Computed values

| compound | symmetry | functional | remark | mixing energy relative to Y<sub>4</sub>AsSb<sub>3</sub> and Y<sub>4</sub>AsBi<sub>3</sub> in the Cmmm structure [meV atom⁻¹] |
|---|---|---|---|---|
| Y4AsBiSb2 | Cmmm | rev-vdW-DF2 | doubtful: it includes the strain energy of another functional's geometry | -7.099 |